| crystal | system | method | remark | result |
|---|---|---|---|---|
| unpassivated silicon (100) in the p(2×2) tilted-dimer structure | surface Si atom (bonded to 3 Si, and to N of the adsorbate; 0.4 Å below the adsorbate-free surface's top heavy atom; one of 2 alike) beside intact adsorbed HfCp(NMe2)3, adsorbate coverage of 0.85 per nm² | HSE06 ΔSCF on r2SCAN+rVV10 geometries | its lab check passed, but had no case like this; partly dissociated, with a bond stretched by over 18% | Si 2p3/2 XPS peak position on a binding-energy scale zeroed at the adsorbate-free surface's vacuum level and calibrated with one measured line 104.83 eV; Si 2p3/2 relative binding energy (substrate line set to zero) 0.54 eV |
| α-cristobalite SiO2(101) with 4.9 Si-H per nm² | - | HSE06 ΔSCF on r2SCAN+rVV10 geometries | its lab check passed, but had no case like this | interior Si 2p3/2 BE (depth ≈ 3 Å, vs. E$_{vac}$, one-point calibration to experiment) 108.35 eV; interior O 1s BE (depth ≈ 3 Å, vs. E$_{vac}$, one-point calibration to experiment) 537.63 eV |